Calculated properties

transition-state theory on optB88-vdW//r2SCAN+rVV10 gives H2 adsorbed on amorphous Si3N4 with 4.3 NH2 and 4.3 NH per nm², carrying the product of N-H* + MoF6 → N-MoF5* + HF (1.16 nm² cell) (remark: not checked against measurements; one patch of a glass that a learned potential made; the precursor's own reaction is doubtful; the slab has a lower form) a Arrhenius activation energy of molecular desorption (250 °C) of 0.02 eV, a log10 of the rate constant of molecular desorption in s⁻¹ (150 °C) of 12.3, a log10 of the rate constant of molecular desorption in s⁻¹ (250 °C) of 12.4, a log10 of the rate constant of molecular desorption in s⁻¹ (350 °C) of 12.4 and a log10 of the rate constant of molecular desorption in s⁻¹ (450 °C) of 12.4. transition-state theory on HSE06-D3(BJ)//r2SCAN+rVV10 gives tricarbonyl(trimethylenemethane)ruthenium adsorbed on a full inhibitor layer of butylphosphonic acid (bound by BuPO3H2 + OH* → PC4H10O3* + H2O; 3.4 per nm²) on a-SiO2 with an OH site density of 4.1 sites/nm² (slab cell with a surface area of 1.45 nm²) (remark: not checked against measurements; one patch of a glass that a learned potential made; the slab has a lower form; with estimated vibrations) a Arrhenius activation energy of molecular desorption (250 °C) of 0.53 eV, a log10 of the rate constant of molecular desorption in s⁻¹ (150 °C) of 11.2 and a log10 of the rate constant of molecular desorption in s⁻¹ (250 °C) of 12.5.